compound & space group & method & minimum optical phonon frequency ω$_{min}$ at the Γ point (imaginary modes negative) [cm-1] \\
\hline
tetragonal Mn$_2$InGa & P4/mmm & DFT (PBEsol) & 105.2 \\